Computed values

DFT (r2SCAN) run on Ca4H6BrCl [C2/m] finished: mean distance from Br to its 14 nearest neighbours = 3.187 Å, mean distance from Cl to its 14 nearest neighbours = 3.162 Å